Q: What does r2SCAN+U give for F5O2V3 [Immm] (at 600 K)?
A: The lattice thermal conductivity is 4.4 W m⁻¹ K⁻¹, the κ_lat without phonon-isotope scattering is 4.4 W m⁻¹ K⁻¹, the κ_ph with boundary scattering for 100 nm grains is 3.2 W m⁻¹ K⁻¹, the thermal diffusivity due to phonons is 1.8 mm²/s, the constant-volume heat capacity is 2.46 MJ/(m³ K) and the heat-capacity-weighted phonon–phonon linewidth in per cent of frequency is 4.4.

Task: estimate the r2SCAN+rVV10 result for Cs2O3Sn2 [Pnma].
Answer: square root of the per-axis mean-square displacement (MSD) of Cs at 298 K 0.152 Å, square root of the per-axis mean-square displacement (MSD) of Sn at 298 K 0.122 Å and square root of the per-axis mean-square displacement (MSD) of O at 298 K 0.144 Å

Q: What does PBEsol with spin–orbit coupling give for Au5Sr [P6/mmm]?
A: The ω_p is 5.1 eV, the ⟨v_F²⟩^(1/2) is 0.79 ×10⁶ m/s, the logarithmic average phonon frequency ω_log is 7.2 meV, the Allen–Dynes root-mean-square phonon frequency ω_2 is 8.8 meV, the λ⟨ω²⟩ is 28 meV² and the λ-weighted median phonon energy is 6.5 meV.

Task: estimate the DFT-r2SCAN result for Cu2MgS4Ti [I-42m].
Answer: static k value 11.6

Q: What does r2SCAN with spin–orbit coupling give for electrons in BeZnGe2As4 [I-42m] (remark: The undoped crystal's own electrons and holes change the coefficient by 10 μV/K or more up to 10¹⁸ per cm³ at 300 K, up to 10¹⁹ at 600 K and up to 10¹⁹ at 900 K, and the second set's often at heavier doping and lower temperature too. Those values hang on the gap, and on giving electrons and holes the same relaxation time. r2SCAN can close a real gap. HSE06 gives these bands a gap of 0.37 eV)?
A: The (S²σ/τ)_max at T = 600 K subject to abs(S) ≥ 100 μV/K is 8.5 ×10¹⁰ W/(m K² s) and the (S²σ/τ)_max at T = 900 K subject to abs(S) ≥ 100 μV/K is 20 ×10¹⁰ W/(m K² s).

Q: What does HSE06 with spin–orbit coupling give for positive charge carriers (holes) in NV [I41md]?
A: The maximum power factor per unit relaxation time (PF/τ) at 300 K is 6.7 ×10¹⁰ W/(m K² s), the maximum power factor per unit relaxation time (PF/τ) at 600 K is 20 ×10¹⁰ W/(m K² s) and the maximum power factor per unit relaxation time (PF/τ) at 900 K is 36 ×10¹⁰ W/(m K² s).

Q: What does DFT-r2SCAN give for BaO4 [P21/c]?
A: The phonon band centre is 290 cm⁻¹, the Debye temperature from the mean lattice vibrational frequency is 556 K, the maximum phonon gap is 890 cm⁻¹, the zero-point vibrational energy is 53.9 meV per atom and the c_v at 298 K is 0.518 J/g·K.

Q: What does r2SCAN+rVV10 and r2SCAN give for AsGeP [P21]?
A: The Raman shift of the strongest line is 216 cm⁻¹, the percentage share of the strongest Raman line in the spectrum's area is 35, the differential Raman cross section per unit volume of the strongest line is 22000 ×10⁻⁹ per cm per sr, the summed Raman efficiency ΣS_i (all peaks) is 63000 ×10⁻⁹ per cm per sr and the mean optical dielectric constant is 12.08.